Simulation summary

- amorphous Ga-Zn mixed oxide with a molar Ga-to-Zn ratio of 2:1, O atom (bonded to 3 Ga; 2.46 Å from the defect) at interstitial H (charge -1; as H on metal; nearest metals Ga at 1.5 Å, Ga at 2.6 Å, Ga at 2.8 Å, Ga at 3.1 Å and Zn at 3.1 Å): r²SCAN (remark: such values missed their lab check; a learned potential made the glass; usually not the lowest form at this charge; includes a lasting rearrangement of the glass) ¹⁷O quadrupolar coupling constant C_Q 5.93 MHz, η_Q 0.26
- amorphous In-Zn mixed oxide with a molar In-to-Zn ratio of 1:1, O atom (bonded to 3 In and 1 Zn; 3.32 Å from the defect) at interstitial H (charge +1; as a hydroxyl; nearest metals In at 2.6 Å, In at 2.7 Å, In at 2.7 Å, In at 2.8 Å and In at 2.9 Å): HSE06 on r2SCAN geometries (remark: such values missed their lab check; a learned potential made the glass) ¹⁷O quadrupolar coupling constant C_Q -2.14 MHz